| crystal | space group | case | functional | remark | result |
|---|---|---|---|---|---|
| Sc2Rh2Zn | Immm | - | PBEsol | without LO-TO splitting | maximum zone-center phonon frequency (no LO-TO splitting) 266 1/cm |
| PbHg3ZnTe5 | R3m | - | SOGGA11 | - | mh* (harmonic average over directions) 0.643 m₀ |
| Ge4RuP4 | P1 | +1.5% biaxial strain in the (001) plane | HSE06 | - | calculated band gap 1.87 eV |
| Co2SiGe2 | P-3m1 | - | HSE12s+SOC | - | V/N 12.4 Å³ per atom |
| ordered Sc0.5Al0.5N | P-4m2 | -1% isotropic strain within the (110) plane | r2SCAN | - | strain component in the direction normal to (110) 1.310 % |
| AlGa3N3As | Cm | - | SevenNet-0 (machine-learned potential) | without LO-TO splitting | maximum zone-center phonon frequency (no LO-TO splitting) 573 1/cm |
| SrTiIrGa | F-43m | - | MACE-MPA-0 (machine-learned potential) | - | formation enthalpy -0.08 eV per atom |
| K2MgCdBi2 | P-4m2 | - | r2SCANh | - | calculated band gap 0.73 eV |
| orthorhombic perovskite LaGaO3 | - | +0.75% isotropic strain within the (001) plane | r2SCAN | - | distance from gallium to the furthest atom in its first coordination sphere 1.996 Å; strain component in the direction normal to (001) -0.584 % |
| Ti2N2O | C2/m | - | r2SCANh | - | calculated band gap 1.51 eV |
| TaAgGa | P4/nmm | fixed VAgGa cell | r2SCAN | - | density of states within about 0.2 eV of the Fermi energy 0.505 states/eV per atom; isotropically averaged Drude plasma energy 4.589 eV; free-carrier plasma energy in the ab plane 5.359 eV; bare c-axis plasma frequency ωp,c 2.397 eV; orientation-averaged ρλ product 12.79 10⁻¹⁶ Ω m²; resistivity–mean free path product in the basal plane 9.559 10⁻¹⁶ Ω m² |
| Ga3Al2As2Sb3 | R3m | - | r2SCAN+D3(BJ) | - | calculated band gap 0.69 eV |
| Ca2ScO3 | Immm | - | r2SCAN | - | unit-cell edge length a 3.270 Å; lattice parameter b 4.667 Å; cell parameter along the c axis 9.931 Å; density ρ 3.793 g/cm³; mean nearest-neighbour distance 2.279 Å |
| TiVGe | I4/mmm | - | MACE-MPA-0 (machine-learned potential) | - | C44 78.08 GPa; Poisson's ratio νH in the Hill approximation 0.283 |
| YSbO3 | R3m | - | r2SCAN | doubtful | mh* (harmonic average over directions) 1.977 m₀ |
| TeSe2 | R-3m | +3% biaxial strain in the (0001) plane, other dimensions held | vdW-DF-C09 | - | energy relative to the unstrained structure 15.40 meV/atom; avg. in-plane stress (+ = tension) 2.814 GPa |
| Cs2AuBr | R3m | - | HSE06 | - | V/N 50.3 Å³ per atom |
| ordered Ga0.5Al0.5Se | P-6m2 | - | r2SCAN+D3(BJ) | - | minimum optical phonon frequency ω_min at the Γ point (imaginary modes negative) 19.39 1/cm |
| Cu3Si2 | R-3m | +2.25% [0001]/[1-100] shear strain | HSE06 | - | density of states within about 0.2 eV of the Fermi energy 0.237 states/eV per atom; energy relative to the unstrained structure 0.984 meV/atom; shearing stress 1.125 GPa |
| BiSbOS2 | P4/nmm | +3% isotropic strain within the (001) plane | r2SCAN+D3(BJ) | - | energy relative to the unstrained structure 22.08 meV/atom; avg. in-plane stress (+ = tension) 5.379 GPa |
| Nb5Fe | P4/mmm | - | HSE06 | doubtful | net magnetic moment μ 0.04 μB per atom |
| Mg2SiGeAs4 | I-4 | - | PBEsol | - | V/N 23.9 Å³ per atom |
| Rb4Pd2SeS3 | Cm | - | r2SCAN | - | formation enthalpy -1.07 eV per atom |
| HgMg4S2Te3 | R3m | - | HSE06 | - | calculated band gap 1.17 eV |